Computed values

[scattering in proportion to the density of states in r2SCAN] Tl3NbSe4 (I-43m), temperature: 600, doping: 21: Seebeck coefficient at 600 K and an electron concentration of 10²¹ cm⁻³ with a scattering rate proportional to the density of states = -173 μV/K, p-type Seebeck coefficient S (p = 10²¹ cm⁻³, T = 600 K, τ⁻¹ ∝ DOS) = 81 μV/K
[Boltzmann transport with scattering in proportion to the density of states (r2SCAN's bands fitted to HSE06's, with spin-orbit coupling)] Li2MgH4 (Cmmm), temperature: 600, bands: hse06, doping: 21: Seebeck coefficient at 600 K and an electron concentration of 10²¹ cm⁻³ with a scattering rate proportional to the density of states = -24 μV/K, p-type Seebeck coefficient S (p = 10²¹ cm⁻³, T = 600 K, τ⁻¹ ∝ DOS) = 97 μV/K